RhCo7 (Fm-3m), +3% biaxial strain in the (001) plane by DFT (PBEsol) => D(E) averaged from about 0.2 eV below to about 0.2 eV above E<sub>F</sub> 1.257 states/eV per atom, spin polarization near the Fermi level -62.96 %, largest local spin magnetic moment μ<sub>spin</sub> 1.794 Bohr magnetons, magneto-crystalline anisotropy energy per atom (positive values indicate an easy axis) -0.102 meV/atom, magnetocrystalline anisotropy energy per unit volume (positive values favor an easy axis) -1.462 MJ/m³, orbital magnetic moment of the most magnetic element 0.072 Bohr magnetons
C2 Hf1 Ti2 (P3m1) by DFT (PBEsol) => D(E) averaged from about 0.2 eV below to about 0.2 eV above E<sub>F</sub> 0.372 states/eV per atom